First-principles data

Q: What does harmonic transition-state theory on r2SCAN+rVV10//rev-vdW-DF2 give for bond cleavage in SiH<sub>2</sub>I<sub>2</sub>* forming SiH<sub>2</sub>I* + I* on Si-terminated tetragonal MoSi<sub>2</sub>(112) after preadsorption of 5.6 I atoms nm⁻² (supercell area of 1.24 nm²) (remark: the same calculation in rev-vdW-DF2 missed its lab check on clean surfaces' barriers; the barrier may be far too high, as the path may not begin at the reactant's lowest pose; the surface itself rearranges; the layer rearranges into a higher form than its reference, and a lower one may exist; the search may have missed a lower arrangement of the layer)?
A: The log10 of the unblocked reaction probability per gas-surface encounter at 300 °C (no blocking by the layer) is -12.4.

Q: What does HISS give for Na<sub>Al</sub> in alpha-Al<sub>2</sub>O<sub>3</sub> (#167) (spin state with total moment 2 μB for defect charge 0 and 1 μB for defect charge -1) (remark: the carrier changes its orbital on the way; from an extrapolated curve; such barriers missed their lab check, and real ones can be far lower)?
A: The E<sub>b</sub>,p (classical, CC diagram, q = -1 before capture) is 0.00 eV.

Task: estimate the r²SCAN result for an O atom (bonded to 1 In and 2 Ga; 3.51 Å from the defect) at interstitial H (charge -1; as H on metal; nearest metals Ga at 1.6 Å, Ga at 2.9 Å, In at 3.4 Å, In at 3.4 Å and Ga at 3.5 Å) in non-crystalline In-Ga oxide of metal composition In:Ga = 1:5 (remark: such values missed their lab check; a learned potential made the glass; usually not the lowest form at this charge).
Answer: C_Q(¹⁷O) 5.32 MHz and asymmetry parameter η of the electric field gradient tensor 0.30

Q: What does r²SCAN give for orthorhombic TiSi<sub>2</sub> (#63) (C49 structure with a < c < b, shear stress on (010) along [100] only, all other components zero)?
A: The ρv² of the slowest elastic wave under 14% shear strain is 51.1 GPa and the ρv² of the slowest elastic wave under 17.5% shear strain is 34.5 GPa.

Task: estimate the r²SCAN result for diffusion of the Co self-interstitial along the coincidence interface of B20 CoSi(001) with Ta-terminated WC-type TaN(0001) (matched at 8:21 surface cells, rotated by 0°, TaN strained by -0.5% and -1.5%) (remark: this method missed its lab check; an idealized interface; the defect's lowest form includes an antisite, and might come apart; the host has moments that may be an artifact; not relaxed in its magnetic state; r2SCAN probably overstates its magnetism; may not be fully relaxed; the interface was relaxed in a higher electronic state).
Answer: defect formation energy at the boundary minus that of the same defect in bulk CoSi -3.11 eV

Q: What does optB88-vdW//rev-vdW-DF2 give for the reaction CH2CHCCH* → CHCHCCH* + H* on Rh(100) (remark: not checked against measurements)?
A: The ΔE<sub>rxn</sub> (species adsorbed separately) is -0.07 eV.

Q: What does GGA-PBEsol give for the band of the symmetric Hf-F stretch of F bonded to two Hf (mixed with the Hf-F stretch of F bonded to Hf and Mo; one mode per cell) at the reacting site after the step MoF6 → MoF5* + F* on bare monoclinic HfO<sub>2</sub> (-111) slab (1.3 nm² surface cell) (remark: other bonds also changed, which the equation doesn't show; the product may have lower forms)?
A: The bond length averaged over the stretching bonds is 2.122 Å.

Task: estimate the ωB97X-D3(BJ) result for the pre-reaction complex of the gas-phase ligand exchange WH<sub>3</sub>Br<sub>2</sub> + BH<sub>3</sub> → WH<sub>4</sub>Br + BH<sub>2</sub>Br (S = 1/2).
Answer: W-Br internuclear distance for the bond broken in going from reactants to products 2.40 Å, MBO(W–Br) for the bond broken during the reaction 1.17, B-H internuclear distance for the bond broken in going from reactants to products 1.30 Å, MBO(B–H) for the bond broken during the reaction 0.57, d(W–H) for the bond formed by the reaction 1.90 Å and MBO of the W–H bond that forms in the reaction 0.38